First-principles data

LDA (VWN) run on cubic Rh2Bi (space group Fm-3m, cubic) finished: average DOS within approximately ±0.4 eV of the Fermi level = 0.512 states/eV per atom
GGA-PBEsol run on tetragonal ordered MgS0.5Se0.5 (space group P-4m2, tetragonal), point defect Cl_Se, substitution level 1/8 finished: calculated maximum bandgap in the neighbourhood of the Fermi energy = 2.486 eV, calculated energy of the lowest unoccupied state relative to the highest occupied state = 0.000 eV
GGA-PBEsol run on In7Te10 (space group R32) finished: formation energy = -0.26 eV atom⁻¹
CHGNet 0.3.0 (machine-learned potential) run on BAl2P2As (space group Imm2), (100) surface, 5.5 Å film finished: surface formation energy = 0.43 J/m²